[mBJ] ZnSe (space group R3m, no. 160), on the lattice of ZnS: effective mass of electrons = 0.20 m0; vs expt.: unstrained ZnSe (F-43m): electron mass 0.16 m_e (zone-centre band edge, estimated for 0 K)
[GFN1-xTB (tight binding)] zincblende AlP, +1.6% biaxial strain in the (111) plane: E(ε) − E(0) = 4.781 meV per atom, average in-plane normal stress (+ tensile, − compressive) = 2.204 GPa
[PBE+D3(BJ)] Ge₃SnC₄ (space group P3m1, no. 156): volume per atom = 16 Å3/atom
[PBE] Hf3Zr (space group Pmm2) (remark: doubtful: it includes the strain energy of another functional's geometry): ΔHf = 0.0 eV atom⁻¹
[LDA] B₂TaNbO₈ (space group I4̄m2, no. 119), +2% uniaxial strain along [110]: strain averaged over the two transverse directions = -0.631 %
[PBE] L12 TiPt3 (space group Pm-3m) (remark: without LO-TO splitting): highest-frequency Γ mode without LO–TO splitting = 166 cm^-1
[PBE] MgPtO₂ (space group R3̄m, no. 166): volume per atom = 12 Å3/atom
[PBE] Zr₅C₂N₃ (space group C2/m, no. 12), +3.6% shear strain between [010] and [100]: mean nearest-neighbour distance = 2.276 Å, minimum first-shell distance around N = 2.268 Å, maximum distance from N to its first-shell neighbors = 2.397 Å